rhombohedral lanthanum aluminate (No. 167), nitrogen–nitrogen complex (N_O–N_O), energetically preferred configuration in each charge state
functional: r2SCAN meta-GGA
remark: rough, as the host's stress is far from linear; not checked against measurements
relaxation volume in charge state +3 with the Fermi level at the valence band maximum: 14.6 Å^3
relaxation volume of the defect with charge +3, electron chemical potential at the CBM: 11.8 Å^3

Pca2₁ Hf₀.₅Zr₀.₅O₂ with Ca on 3.12% and Ta on 6.25% of the cation sites, 0 GPa, Zr₁₅Hf₁₄Ta₂CaO₆₄ quasirandom supercell, single configuration, single domain, 1-axis on the long axis, 3-axis on the polarization vector as defined from cubic fluorite
functional: GGA-PBEsol
remark: not checked against measurements
piezoelectric charge coefficient (d33): -2.1 pm/V
piezoelectric charge coefficient (d31): -2.8 pm/V
piezoelectric charge coefficient (d32): -2.4 pm/V
piezoelectric charge coefficient (d15): -2.5 pm/V
piezoelectric charge coefficient (d24): 9.1 pm/V
effective thin-film piezoelectric constant d33,f, clamped in plane, along c: -3.78 pm/V

aqueous oxidation of the Si-H bond of SiH₂(NH₂)-H (a cluster model of H-rich nitride or polysilazane) by H₂O₂, with 3 extra water molecules treated explicitly, 1 mol L⁻¹ etchant, oxidation via a multistep mechanism
functional: ωB97M-V/SMD//B3LYP-D4
remark: this method missed its lab check; no saddle was found, so a constrained structure stands in for it
free energy of the Si–O bond-forming transition state TS1 relative to the isolated reactants at 25 °C: 70.5 kJ mol⁻¹

amorphous La2O3, reaction La-O + H2 → La-H + H-O of one molecule with one La-O bond, at one 2.44 Å bond picked for a low transition state, with the attacked La bonded to 6 O, and the leaving O to 4 La at angles of 90°, 119° and 137° to the bond
functional: PBE0-D3(BJ) on r2SCAN+rVV10 geometries
remark: not checked against measurements; a learned potential made the glass; the search is unsure in glasses with a metal
pre-reactive complex energy relative to the separated reactants (free molecule and empty glass): -0.06 eV